When ordered Cd0.5Hg0.5SnSe [Pmma, no. 51] (superlattice with 2/2 periodicity) is calculated with r2SCAN (remark: doubtful), the refractive index at 589 nm is 3.771.

We ran LAK on ordered GeS0.5Te0.5 [Pm, no. 6] (remark: doubtful) and found that its refractive index at 589 nm is 4.249.

We ran PBEsol on V2Pd [P4/nmm, no. 129] (remark: doubtful: two programs disagree under PBEsol) and found that its refractive index at 589 nm is 3.548, its extinction coefficient at 589 nm is 4.339 and its refractive index at 193 nm is 0.951.

We ran PBEsol on Hf2Ga [I4/mcm, no. 140] and found that its refractive index at 589 nm is 2.876 and its extinction coefficient at 193 nm is 2.531.